First-principles data

amorphous InGaZnO4 of low density (5.53 g/cm³), O atom (bonded to 2 In and 1 Ga; 3.51 Å from the defect) at interstitial H (charge +1; as a hydroxyl; nearest metals Ga at 2.4 Å, In at 2.7 Å, Ga at 2.8 Å, Zn at 2.9 Å and Ga at 2.9 Å) by r²SCAN (remark: such values missed their lab check; a learned potential made the glass) -> quadrupole coupling C_Q of ¹⁷O 4.56 MHz, field-gradient asymmetry η 0.61